Simulation summary

TiTaN (P3m1) by PBEsol + spin-orbit coupling -> ħω_ph at 50% of cumulative ρ(77 K) 18 meV
PrSn3 (Pm-3m) by r2SCAN -> ħω_ph at 50% of cumulative ρ(77 K) 6.1 meV
Ba3Ga2Al3 (P63/mmc) by r2SCAN -> ħω_ph at 50% of cumulative ρ(77 K) 11 meV
Zr4C3O (Cmmm) by r2SCAN -> ħω_ph at 50% of cumulative ρ(77 K) 22 meV
BaPtSi (P2_13) by r2SCAN -> ħω_ph at 50% of cumulative ρ(77 K) 10 meV
Mo5Si3 (P63/mcm) by r2SCAN -> ħω_ph at 50% of cumulative ρ(77 K) 16 meV
CaAg2Ge2 (I4/mmm) by r2SCAN -> ħω_ph at 50% of cumulative ρ(77 K) 10 meV
MgZn2-type ThTc2 by r2SCAN -> ħω_ph at 50% of cumulative ρ(77 K) 8.5 meV